{"compound": "V7Sn", "space_group": "No. 139", "system": "(100)-oriented surface, film thickness 6.4 Å", "method": "GGA-PBEsol", "average DOS within approximately ±0.2 eV of the Fermi level [states/eV per atom]": 1.603}
{"compound": "Ca2RuZn6", "space_group": "No. 164", "system": "(0001)-oriented surface, film thickness 17.4 Å", "method": "LDA", "average DOS within approximately ±0.2 eV of the Fermi level [states/eV per atom]": 0.489}
{"compound": "Ti5AlPb2", "space_group": "No. 140", "system": "(101)-oriented surface, film thickness 4.6 Å", "method": "HISS", "average DOS within approximately ±0.2 eV of the Fermi level [states/eV per atom]": 0.647}
{"compound": "La2AgSi3", "space_group": "No. 187", "method": "LDA", "average DOS within approximately ±0.2 eV of the Fermi level [states/eV per atom]": 0.574}
{"compound": "ZrPtSi2", "space_group": "Cmcm", "method": "r²SCAN", "average DOS within approximately ±0.2 eV of the Fermi level [states/eV per atom]": 0.173}
{"compound": "Co2ZnSi", "space_group": "Fm-3m", "system": "(110) surface, 7.9 Å film", "method": "LDA", "average DOS within approximately ±0.2 eV of the Fermi level [states/eV per atom]": 0.768}
{"compound": "Ir3Zn7", "space_group": "No. 12", "method": "r²SCAN+SOC", "average DOS within approximately ±0.2 eV of the Fermi level [states/eV per atom]": 0.275}
{"compound": "Ru2IrSi3", "space_group": "No. 123", "system": "(101)-oriented surface, film thickness 8.4 Å", "method": "r²SCAN+SOC", "average DOS within approximately ±0.2 eV of the Fermi level [states/eV per atom]": 0.398}